| compound | symmetry | system | functional | remark | isotropic hyperfine parameter a for zirconium-91 [MHz] |
|---|---|---|---|---|---|
| monoclinic ZrO2 | #14 | V_{O}-V_{O} pair, charge -1, spin 1/2, on the O site with 4 Zr at a mean 2.21 Å and the O site with 4 Zr at a mean 2.21 Å, about Ci symmetry, nucleus: Zr with 6 O at 2.05 to 2.26 Å, 3.46 Å from the atom with the most spin, mean of 2 alike | r²SCAN on HSE06 geometries | hardly checked against measurements for such a metal; much of the isotropic part may be the PAW potential's error; the isotropic part is numerically unsure by about 3 MHz; the orbital term is left out, and may be large; the isotropic part lacks core polarization; in a test radical the isotropic part was over 25% off the all-electron value | -0.89 |
| HfZrO4 | Pc | vacancy of O, polar orthorhombic phase, Hf and Zr in alternate (001) planes, charge +1, spin 1/2, on the O site with 1 Hf and 2 Zr at a mean 2.11 Å, about C1 symmetry, nucleus: Zr with 6 O at 2.01 to 2.25 Å, 3.94 Å from the atom with the most spin | DFT-HSE06 | the isotropic part is numerically unsure by about 3 MHz; the isotropic part lacks core polarization | -28.2 |